* Sc2BiAlO6 [Cm]: PBEsol formation energy -2.79 eV/atom
* ordered Sn2Ge0.5Si0.5O4 [P3m1]: LDA (remark: doubtful: it includes the strain energy of another functional's geometry) formation energy -1.69 eV/atom
* ordered CdS0.25Se0.5Te0.25 [Pm]: SCAN formation energy -0.64 eV/atom
* B20 RuGe [P213]: LAK formation energy -0.28 eV/atom
* ordered TaWSe2.5Te1.5 [P3m1]: MACE-MPA-0 (machine-learned potential) (remark: doubtful: it includes the strain energy of another functional's geometry) formation energy -0.50 eV/atom
* ordered W0.5Mo0.5GeSi [Cm]: PET-OMAD-S (machine-learned potential) formation energy -0.31 eV/atom
* Pd3Bi2CuSn2 [Pmm2]: PBEsol formation energy -0.14 eV/atom
* Cd1 Mg3 S6 Zn2 [Pm]: r2SCAN formation energy -1.27 eV/atom
* GaTe [R3m]: r2SCAN+D4 formation energy -0.42 eV/atom; vs observed: GaTe (C2/m): formation enthalpy = -78 kJ/mol (298 K, calorimetry)
* Zr3Co3Ge2Si [P-6]: PBEsol formation energy -0.78 eV/atom
* ordered Hf0.5Ti0.5VO4 [Imm2]: r2SCAN+D3(BJ)-ATM formation energy -3.05 eV/atom
* SrZrO3 [P4/mbm]: WC (remark: doubtful: it includes the strain energy of another functional's geometry) formation energy -3.51 eV/atom; vs observed: SrZrO3 (Pnma): formation enthalpy = -422.6 kcal/mol (298 K)